USb2O6 (C2/m), ultrathin sheet, 2-layer-thick film by r2SCAN+rVV10+SOC -> ionisation energy 6.22 eV
ordered Hf1.5Zr0.5O (C2/m) by MACE-MPA-0 (machine-learned potential) -> G_VRH 84.31 GPa, isotropic Young's modulus in the Voigt–Reuss–Hill (VRH) scheme 221.6 GPa, highest zone-center phonon frequency of the computed cell 406.0 cm^-1, ν_H 0.314, polycrystalline longitudinal sound velocity 5.136 km/s, transverse sound velocity v_t of the polycrystalline aggregate 2.674 km/s
Sc4Cu3AuGa4 (Pm) by PET-MAD-S 1.6 (machine-learned potential) -> G_VRH 48.05 GPa, isotropic Young's modulus in the Voigt–Reuss–Hill (VRH) scheme 123.1 GPa, highest zone-center phonon frequency of the computed cell 249.8 cm^-1, ΔH_mix relative to ScCuGa (Pnma) and ScAuGa (Pnma) 4.421 meV per atom, ν_H 0.281, polycrystalline longitudinal sound velocity 4.771 km/s
V3WRu2 (Cmmm) by LDA -> calculated band gap 0.00 eV
HfTiZr4Ga4 (P4/m) by BLYP (remark: doubtful: it includes the strain energy of another functional's geometry) -> formation energy per atom -0.41 eV/atom
Pt6Ni5P(001) surface (Immm), 17.2 Å thick layer by r2SCAN -> magnetization M 0.48 Bohr magnetons per atom
Ti3AuAl2(110) surface (P4/mmm), 8.0 Å thick layer by r2SCAN+SOC -> workfunction 4.16 eV
SrPt2Si (P3212), Ca substituting for Sr, 1 in 9 by mBEEF (remark: doubtful: it includes the strain energy of another functional's geometry) -> substitution energy E_sub -0.14 eV
cubic antiperovskite Fe3ZnC, Au atom occupying a Zn lattice site, 1/8 substitution by MS1 (remark: doubtful) -> total spin moment per cell 51.65 Bohr magnetons
Y2MnSnO6 (R3), neutral H at an interstitial site, periodic cell with 40 atoms by optB88-vdW -> total spin moment per cell 19 Bohr magnetons, largest single-site spin moment (m_max) 4.486 Bohr magnetons
ordered TaW4.5Mo0.5 (P-3m1) by EAM (force field) -> G_VRH 136.8 GPa, isotropic Young's modulus in the Voigt–Reuss–Hill (VRH) scheme 353.8 GPa, c11 469.4 GPa, c12 194.4 GPa, c13 189.3 GPa, c33 475.1 GPa
Ti5W (Cmmm) by HSE06 -> calculated band gap 0.00 eV
Ag2PdSnF8 (P-1) by SevenNet-0 (machine-learned potential) (remark: doubtful: it relaxed to a cell whose proportions differ from the given one's by over 8%; without LO-TO splitting) -> maximum zone-center phonon frequency (no LO-TO splitting) 532 cm^-1
Zr2Co2Au (P4/mbm) by SevenNet-l3i5 (machine-learned potential) -> formation energy per atom -0.44 eV/atom
ScSbTe(100) surface (I4/mmm), 6.2 Å thick layer by WC -> workfunction 4.60 eV
ordered Na0.75Li0.25CaTlSn (P-43m) by r2SCAN -> density 5.826 g/cm3, lattice parameter a 7.581 Å
Sr2Pt4PdGa3 (P-4m2), Cd atom occupying a Ga lattice site (8-fold site), 1/12 substitution by r2SCAN -> electronic density of states near the Fermi level (within about 0.4 eV) 0.393 states/eV per atom
NbAu4 (I4/m) by PBEsol+DMFT -> largest persistent d-electron local moment in the paramagnet 0.468 Bohr magnetons, maximum equal-time d-shell moment 1.843 Bohr magnetons, quasiparticle mass enhancement 1.239
HfPtSi2(010) surface (Pmn21), 5.7 Å thick layer by LDA (remark: doubtful) -> electronic density of states near the Fermi level (within about 0.2 eV) 0.395 states/eV per atom
Zr2GaN (R3m), (11-20) surface, 4.8 Å film by LDA -> electronic density of states near the Fermi level (within about 0.2 eV) 0.658 states/eV per atom
TiW2CrN2(110) surface (P4mm), 8.4 Å thick layer by r2SCAN -> workfunction 3.87 eV
Cu3NiAl6 (Amm2) by r2SCAN+rVV10 (remark: doubtful: it includes the strain energy of another functional's geometry) -> ΔH_mix relative to Ni2Al3 (I4/mmm) and Cu2Al3 (I4/mmm) 16.62 meV per atom
CuInGa3 (P21/m) by r2SCAN -> average volume per atom 17.8 A^3/atom
Au (Im-3m) by BEEF-vdW -> electronic density of states near the Fermi level (within about 0.4 eV) 0.279 states/eV per atom
NbPt2(100) surface (Immm), 7.0 Å thick layer by PBEsol -> workfunction 4.64 eV
KCNSe(010) surface (P21/c), 11.2 Å thick layer by r2SCAN+D3(BJ)-ATM -> calculated min. direct gap 4.334 eV
CsNa2F3 (Immm), (010) surface, 4.6 Å film by HSE12s -> ionisation energy 8.20 eV
RuPt2CuAl2 (P-4m2), neutral Cu self-interstitial, 24-atom supercell, elemental reference states by r2SCAN (remark: doubtful: a reported test of magnetic order or of stability may not show what is said of it) -> ΔE_f -1.00 eV
ZrPd7As2 (I4/mmm) by PBEsol -> formation energy per atom -0.56 eV/atom
BiSb3Te6 (Imm2), (010) surface, 12.6 Å film by HSE12s (remark: doubtful: it includes the strain energy of another functional's geometry) -> γ_surf -0.16 J/m2
δ′-dititanium nitride, As atom occupying a Ti lattice site, 1/20 substitution by HSE06 -> substitution energy E_sub 3.45 eV
Sb4SiSe7S (R3m) by PBEsol+D3 -> average volume per atom 26.9 A^3/atom